First-principles data

derived from a calculation of effective masses (r²SCAN on HSE06+D3's structure, without spin-orbit coupling) predicts that TaSe2Br2 (C2/m, No. 12) has a limited density-of-states mass of the electrons in r2SCAN of 2.27 mₑ.